Calculated properties

| compound | theory | Hirshfeld charge of Mo in the first product [e] | d(Si–Cl) of the new bond in the second product [Å] | MBO(Si–Cl) for the new bond in the second product | Hirshfeld atomic charge of Si in the second reaction product [e] |
|---|---|---|---|---|---|
| MoOCl₄ + SiCl₃ → MoOCl₃ + SiCl₄ (abstraction, gas phase) | ωB97X-D3(BJ) | 0.76 | 2.02 | 1.25 | 0.34 |